4H-SiC, H-As pair (Hᵢ–As_Si), in its lowest form at each charge by r²SCAN (remark: not checked against measurements) -> lowest principal value of the elastic dipole (positive if it expands the crystal) (charge 0) 5.6 eV, middle principal value of the elastic dipole (positive if it expands the crystal) (charge 0) 6.4 eV, highest principal value of the elastic dipole (positive if it expands the crystal) (charge 0) 7.7 eV
theta-Al₂O₃ (space group C2/m), interstitial As, in the lowest form on its migration path by HSE06 (remark: a rival form or path lies close; not checked against measurements) -> lowest principal value of the elastic dipole (positive if it expands the crystal) (charge -1, Fermi level at the valence band top) 30.0 eV, middle principal value of the elastic dipole (positive if it expands the crystal) (charge -1, Fermi level at the valence band top) 32.0 eV, highest principal value of the elastic dipole (positive if it expands the crystal) (charge -1, Fermi level at the valence band top) 44.4 eV
monoclinic HfO₂, interstitial Ti, in its lowest form at each charge by HSE06 (remark: the supercell may bias an open shell's anisotropy; not checked against measurements) -> lowest principal value of the elastic dipole (positive if it expands the crystal) (charge +3, Fermi level at the valence band top) -1.5 eV, middle principal value of the elastic dipole (positive if it expands the crystal) (charge +3, Fermi level at the valence band top) 15.2 eV, highest principal value of the elastic dipole (positive if it expands the crystal) (charge +3, Fermi level at the valence band top) 25.4 eV
HfZrO4 (space group Pc), Si on Hf's site next to a vacancy of O, an ordered alloy, in its lowest form at each charge by HSE06 (remark: the supercell may bias an open shell's anisotropy; not checked against measurements) -> lowest principal value of the elastic dipole (positive if it expands the crystal) (charge -1, Fermi level at the valence band top) 0.4 eV, middle principal value of the elastic dipole (positive if it expands the crystal) (charge -1, Fermi level at the valence band top) 4.4 eV, highest principal value of the elastic dipole (positive if it expands the crystal) (charge -1, Fermi level at the valence band top) 7.2 eV